Simulation summary

Crystal & Space group & Case & Method & Remark & Result \\
\hline
Zr$_2$Hf$_2$CN$_3$ & P4/mmm, tetragonal & keeping the Hf$_2$Nb$_2$CN$_3$ lattice & DFT-PBEsol & - & mean distance to the nearest neighbour 2.227 Å; mean distance from the Zr site to its 6 nearest neighbours 2.231 Å \\
AgCoMg$_2$ & P4/mmm, tetragonal & keeping the Mg$_2$PtAg lattice & DFT-r2SCAN & - & mean distance to the nearest neighbour 2.770 Å; mean distance from the Co site to its 12 nearest neighbours 2.851 Å \\
Ni$_4$W & I4/mmm, tetragonal & keeping the WRh$_4$ lattice & DFT-r2SCAN & - & mean distance to the nearest neighbour 2.670 Å; mean distance from the Ni site to its 12 nearest neighbours 2.712 Å \\
Rb2ZnSnTe4 & I-42m & on the lattice of Rb2ZnGeTe4 & DFT-HSE06 & - & mean distance to the nearest neighbour 2.929 Å; mean distance from the Sn site to its 4 nearest neighbours 2.757 Å \\
post-perovskite MgGeO$_3$ & - & +2.25% [010] uniaxial strain, lateral dimensions fixed & DFT-r2SCAN & - & mean distance to the nearest neighbour 1.937 Å; shortest distance from O to its first shell of neighbours 1.906 Å; longest distance from O to its first shell of neighbours 2.044 Å \\
In$_3$Co$_2$Ti$_3$ & P$\bar{6}$2m, hexagonal & keeping the Zr$_3$Co$_2$In$_3$ lattice & DFT-r2SCAN & - & mean distance to the nearest neighbour 2.749 Å; mean distance from the Ti site to its 12 nearest neighbours 2.992 Å \\
AuCl & I41/amd & +3% biaxial strain in the (001) plane & DFT-r2SCAN & doubtful & mean distance to the nearest neighbour 2.306 Å; shortest distance from Au to its first shell of neighbours 2.306 Å; longest distance from Au to its first shell of neighbours 2.306 Å \\
2H-SnS$_2$ & P$\bar{3}$m1, trigonal & +2.25% shear, axes [1$\bar{1}$00] and [0001] & r²SCAN+D3(BJ) & - & mean distance to the nearest neighbour 2.567 Å; shortest distance from S to its first shell of neighbours 2.567 Å; longest distance from S to its first shell of neighbours 2.573 Å \\